First-principles data

| formula | symmetry | system | method | remark | result |
|---|---|---|---|---|---|
| carbon | Fd-3m | point defect Na<sub>C</sub>, charge state 0, 3 unpaired spins | DFT (PBEsol) | from a small supercell, whose images affect the defect strongly; rough, as a distortion around the defect is nearly unstable | force constant k of the Na–C stretch (3 nearest C atoms) 18.5 eV/Å²; Na–C stretching force constant for the 4th nearest C atom 16.8 eV/Å² |
| initially pristine α-MoO<sub>3</sub>(010) with HF adsorbed at 3.1 nm⁻² | - | simulation cell with a 1.29 nm² cross-section parallel to the surface | r²SCAN+rVV10 | from a provisional projection; the slab may be too thin | mean ICOHP for F-H pairs where the added F binds to 1 H -8.94 eV; average F–H ICOBI of added F atoms coordinated to 1 H 0.61 |
| the gas-phase dissociation CF3CHF⁻ → CF3CH⁻ + F | - | parent molecule: 1,2,2,2-tetrafluoroethyl radical | ωB97M-V//ωB97X-D3(BJ) | not checked against measurements | E<sub>diss</sub> at 0 K 4.69 eV |
| diamond cubic silicon | Fd-3m | point defect Sc<sub>Si</sub>, total spin moment of 0 μB in the +1 charge state and 1 μB in the 0 charge state, with a metastable structure in the +1 charge state | DFT (r2SCAN) | one charge would lose its carrier to a band; this method missed its lab check | (+1/0) donor level above the valence band -0.10 eV; (+1/0) donor level below the conduction band 0.88 eV |
| OsO2 | P42/mnm | r2SCAN structure | r²SCAN + Boltzmann transport with a constant relaxation time | this method missed its lab check on Hall coefficients for a constant mean free path; a component's sign depends on the scattering that is assumed | initial slope dρ_H/dB of the ordinary Hall resistivity for B ∥ a at 295 K (negative if electron-like) 2.58 ×10⁻¹⁰ m³/C; low-field ordinary Hall coeff. (295 K, B ∥ c, n-type negative) -1.41 ×10⁻¹⁰ m³/C; direction-averaged initial slope dρ_H/dB of the ordinary Hall resistivity at 295 K (negative if electron-like) 1.25 ×10⁻¹⁰ m³/C |
| wurtzite CoO(0001) with 5.7 bridging OH per nm² (a model of native cobalt oxide) | - | HfCl4 adsorbed on a full inhibitor layer of acetic acid (bound by AcOH + OH* → C2H3O2* + H2O; 5.7 per nm²), less one molecule per cell,, 1.40 nm² slab cell, gas phase at 10 Pa | transition-state theory on HSE06-D3(BJ)//r²SCAN+rVV10 | not checked against measurements; with estimated vibrations | log10 of the equilibrium fractional coverage by the intact molecule at 250 °C, ignoring reactions 0.0 |
| rocksalt-structured MgO | - | (111) film at 0% biaxial strain, space group Fm-3m, pseudocubic axes a ≤ b ≤ c, single domain at 0 K and fixed strain | DFT (LDA) | not checked against measurements; r2SCAN+rVV10 misses the rise in permittivity seen in real (Be,Mg)O films | relative permittivity normal to the film between −1 and +1 MV/cm 9.42; P(1 MV/cm) − P(0) along the film normal 0.75 μC/cm2; volumetric energy storage density (ESD) at 1 MV/cm applied across the film thickness 0.37 J/cm³ |
| Lu<sub>2</sub>Pd<sub>2</sub>Pb | P4/mbm | after r2SCAN structural relaxation | hybrid DFT (HSE06) | - | ⟨v<sub>F</sub>⟩ 7.58 ×10⁵ m/s |
| gas-phase silylation reaction MoF<sub>6</sub> + Si<sub>2</sub>H<sub>6</sub> → Mo(SiH<sub>3</sub>)F<sub>5</sub> + SiH<sub>3</sub>F | - | - | CCSD(T)//ωB97X-D3(BJ) | not checked against measurements; its basis overbinds saddles with such heavy atoms, so the barrier is probably too low | enthalpy of activation at 298 K (singlet pathway, from separated reactants) 166.7 kJ mol⁻¹ |
| InF3(01-12) | - | reaction In* + 3 F* + 2 HCl(g) → In vacancy + InFCl2(g) + 2 HF(g) at a top In atom (originally bonded to 6 F), 1.17 nm² cell | HSE06-D3(BJ)//r²SCAN+rVV10 | r2SCAN+rVV10 missed its lab check on which materials etch | ΔE<sub>overall</sub> per atom removed 3.44 eV |
| 6-cation-layer free-standing (001) slab of α-PbO<sub>2</sub>-structured SnO<sub>2</sub> (Pbcn) | - | Miller indices referred to a 4.7 × 5.7 × 5.2 Å cell, clean surface | r²SCAN+rVV10 | not checked against measurements | interlayer spacing between cation layers 1 and 2 (numbered from the surface, averaged over both faces) 2.607 Å; interlayer spacing between cation layers 2 and 3 (numbered from the surface, averaged over both faces) 2.630 Å; interlayer spacing between cation layers 3 and 4 (numbered from the surface, averaged over both faces) 2.613 Å |
| α-cristobalite SiO2(101) with 4.9 F per nm² | - | ligand transfer F* + HI → I* + HF, which hands I to a top Si atom (originally bonded to 3 O and 1 F), 1.63 nm² cell | HSE06-D3(BJ)//r²SCAN+rVV10 | r2SCAN+rVV10 missed its lab check on barriers | activation energy from the adsorbed state 1.97 eV; transition-state energy relative to the separated reactants 1.67 eV; reverse activation barrier relative to the adsorbed products 1.31 eV; effective activation energy E<sub>a</sub>,eff (largest uphill climb from any state to a later one, desorption included) 1.97 eV |
| initially bare amorphous InGaZnO<sub>4</sub> surface at an adsorbed HBr coverage of 6.0 nm⁻² | - | simulation cell with a 1.16 nm² cross-section parallel to the surface | r²SCAN+rVV10 | a rebuilt layer, which a real surface needn't reach; from a provisional projection; one patch of a glass that a learned potential made | mean ICOHP for H-O pairs where the added H binds to 1 O -9.06 eV; average H–O ICOBI of added H atoms coordinated to 1 O 0.74 |
| reaction Mo(N(CH3)2)4* → Mo(N(CH3)2)3* + N(CH3)2* on Mo(110) precovered with 1.7 N(CH3)2 per nm² | - | 1.75 nm² of surface per periodic cell | rev-vdW-DF2 | this method missed its lab check on clean surfaces' barriers | barrier height from the adsorbed reactant to the transition state 0.07 eV; TS energy vs. gas-phase reactant -3.56 eV; transition-state destabilization relative to the clean surface, both energies referenced to the gas (positive = less stable) 0.40 eV |
| W_1 on Ti(0001) | - | before reaction with the surface | DFT (PBEsol) | the same calculation in r2SCAN+rVV10 missed its lab check; includes a change of the slab's own moment; the program warned about an electronic state; the slab's magnetism may be an artefact | atomic binding energy to the surface, referenced to the atom in vacuum (positive if bound) 6.80 eV |
| wurtzite GaN | P63mc | As on N's site next to a vacancy of N, charge 0, spin 1/2, about Cs symmetry, nucleus: Ga with 4 N at 1.94 to 1.96 Å, 5.56 Å from the atom with the most spin, mean of 2 alike | DD-PBE0 on HSE06 geometries | - | ⁶⁹Ga quadrupole coupling constant 6.22 MHz; net spin within the atom's Voronoi cell 0.005 electrons |